Calculated properties

Within r²SCAN+rVV10, a top Al atom (originally bonded to 5 F) carrying 2 acnac (the surface has 2 F fewer; acnac = 4-iminopent-2-en-2-olate) on α-AlF$_{3}$(01-12) at its fivefold-coordinated site (periodic surface cell, 1.92 nm² in area) (remark: a state may be metastable) is found to have an atomic charge of Al from Bader analysis of 2.64 e, a sum of the Bader charges of the ligands of -1.60 e, an outward shift of the Al atom of 0.34 angstrom, a shortest bond distance from the Al atom to the surface of 1.79 angstrom and a residual coordination number of the Al atom to the surface of 4.

Within r2SCAN, Al on the La site (Al$_{\mathrm{La}}$) in hexagonal La$_{2}$O$_{3}$ is found to have a Q$_{Bader}$(Al), q = +2 of 2.56 e, a Q$_{Bader}$(Al), q = 0 of 2.56 e and a Q$_{Bader}$(Al), q = -1 of 2.55 e.